Simulation summary

Q: What does DFT-r2SCAN give for ZnBeSe2 (Pna21)?
A: The mean atomic volume is 19.8 Å³/atom.

Task: estimate the DFT-r2SCAN result for ZrSiO (P4/nmm).
Answer: mean atomic volume 13.2 Å³/atom

Task: estimate the r²SCAN+rVV10 result for Sc2TeS2 (Immm).
Answer: mean atomic volume 24.8 Å³/atom

Q: What does DFT-r2SCAN give for MgZn2Be2Te5 (I-4m2)?
A: The mean atomic volume is 27.1 Å³/atom.

Q: What does DFT-r2SCAN give for LaTh2C6 (C2/c)?
A: The mean atomic volume is 16.2 Å³/atom.

Q: What does DFT-r2SCAN give for Ni7CuGe4 (Pm)?
A: The mean atomic volume is 11.7 Å³/atom.

Q: What does OFR2 give for Pd9Pt2Ge2Te4 (Fmm2)?
A: The mean atomic volume is 18.4 Å³/atom.

Q: What does r²SCAN+rVV10 give for Ag3PTe4 (Pmn21)?
A: The mean atomic volume is 29.7 Å³/atom.